DFT results

Within r²SCAN+rVV10, C$_{13}$H$_{14}$BrNO (P2$_{1}$) is found to have a mean Bader charge (C) of 0.15 e, a mean Bader charge (H) of 0.05 e, a mean Bader charge (O) of -1.25 e, a mean Bader charge (N) of -1.30 e and a mean Bader charge (Br) of -0.08 e.

Within r²SCAN+U+rVV10, KLiMoCl6 (Cc) is found to have a nearest neighbours (Mo–Cl) of 2.36 Å, a nearest neighbours (Li–Cl) of 2.48 Å and a nearest neighbours (K–Cl) of 3.05 Å.